{"compound": "Cl adsorbed on Si(100)-(2×1):Br, one Br per dimer atom", "system": "0.85 adsorbates per nm²", "method": "r2SCAN+rVV10", "Bader net charge on the adsorbed molecule or its fragments [e]": -0.75, "change in vacuum level on adsorption [eV]": 0.11, "adsorbate magnetic moment, Hirshfeld spin analysis, magnitude [μ_B]": 0.06}
{"compound": "Ru (10-10), bare", "system": "reaction SiMe3(NMe2) → C5H14NSi* + H* (by C-H scission; SiMe3(NMe2) = (dimethylamino)trimethylsilane), 0.92 nm² surface unit cell", "method": "rev-vdW-DF2//r2SCAN+rVV10", "remark": "r2SCAN+rVV10 missed its lab check on barriers; its electronic state is in doubt; r2SCAN+rVV10's magnetism here may be an artefact", "activation energy Ea referenced to the adsorbed state [eV]": 0.35, "ETS relative to the separated reactants [eV]": -1.23}
{"compound": "OH-terminated amorphous HfO2 (6.7 OH nm⁻²)", "system": "tetrakis(tert-butoxo)hafnium adsorbed on a full inhibitor layer of (dimethylamino)trimethylsilane (bound by SiMe3(NMe2) + H* → SiC3H9* + C2H7N; 2.5 per nm²), 1.19 nm² surface unit cell", "method": "optB88-vdW//r2SCAN+rVV10", "remark": "not checked against measurements; crowded by its periodic images; one patch of a glass that a learned potential made", "molecular adsorption energy (negative if bound) [eV]": -1.40}
{"compound": "low-density amorphous structure of InGaZnO4 at 4.75 grams per cubic centimetre", "system": "O atom (neighbours Ga at 1.91 Å (which has 4 O), Zn at 2.04 Å (4 O), In at 2.19 Å (5 O), In at 2.40 Å (4 O); 2.81 Å from the defect) at interstitial H (charge -1; as H on metal; nearest metals In at 1.8 Å, Ga at 2.7 Å, Zn at 2.8 Å, Ga at 3.1 Å and In at 3.3 Å)", "method": "LAK ΔSCF on r2SCAN geometries", "remark": "not checked against measurements; a learned potential made the glass; usually not the lowest form at this charge; without the cell's charged background, about 0.2 eV higher per unit of positive charge", "O 1s BE shift vs. mean O BE of the defect-free film [eV]": 0.15}
{"compound": "α-quartz O2Si", "space_group": "P3221", "system": "Cu(Si), charge -2, spin 1/2, about C2 symmetry, nucleus: O with 2 Si at 1.59 to 1.64 Å, 4.37 Å from the atom with the most spin, mean of 2 alike", "method": "DD-PBE0 on HSE06 geometries", "isotropic hyperfine parameter a for ¹⁷O [MHz]": -1.69, "electron–nuclear dipolar coupling constant T for ¹⁷O (A∥ = A_iso + 2T) [MHz]": -0.26, "¹⁷O CQ [MHz]": -5.39, "spin-up minus spin-down electron count in the atom's Voronoi cell [electrons]": 0.001}
{"compound": "Er-substituted GaN in the zinc blende structure, with an Er cation site fraction of 33.3%", "system": "zero stress, one Ga32Er16N48 special quasirandom structure (SQS)", "method": "r2SCAN+rVV10", "remark": "not checked against measurements", "energy difference from the wurtzite phase, E − E_wurtzite [meV per formula unit]": 68.4}
{"compound": "amorphous Ta2O5 with 4.7 OH per nm²", "system": "tris(acetylacetonato)ruthenium adsorbed, 1.27 nm² cell", "method": "r2SCAN+rVV10", "remark": "not checked against measurements; crowded by its periodic images; one patch of a glass that a learned potential made; the slab has a lower form", "molecular adsorption energy (negative if bound) [eV]": -1.92}
{"compound": "the gas-phase dissociative ionization e⁻ + InH(NMe2) → In(NMe2) + H⁺ + 2 e⁻", "method": "PBE0-D3(BJ)//ωB97X-D3(BJ)", "remark": "not checked against measurements", "Eth (thermochemical, 0 K) [eV]": 14.69}
{"compound": "180° ferroelectric domain wall lying in the (11-20) plane of wurtzite AlN", "system": "armchair 180° wall, a-lattice strained biaxially by -2%, ⊥ Ps", "method": "r2SCAN+rVV10", "d_mean(Al) inside a domain [Å]": 1.870, "mean bond length dav of Al in the domain-wall layer [Å]": 1.861, "mean Al bond length at the transition state for domain-wall motion [Å]": 1.857}